Computed values

We ran GFN1-xTB (tight binding) on ordered Sn$_{0.5}$Ge$_{0.5}$ (space group R3m, no. 160) (+0.5% biaxial strain parallel to (0001)) and found that its volume is 28.6 A^3/atom.
In the lab, AlF3 (R-3c) shows a band gap of 11.0 eV (approximate value). When α-AlF$_{3}$ (space group R$\bar{3}$c, no. 167) is calculated with r2SCAN meta-GGA, the calculated E$_{g}$^dir is 9.024 eV.
When Hf$_{2}$ZrNbN$_{4}$ (space group P2/m, no. 10) (-1.2% biaxial strain parallel to (001)) is calculated with SevenNet-0 (machine-learned potential), the volume is 11.6 A^3/atom.
When ordered Ta$_{0.5}$Nb$_{0.5}$N (space group P$\bar{6}$m2, no. 187) is calculated with PET-OMAD-S (machine-learned potential), the bulk modulus B$_{0}$ is 305 GPa.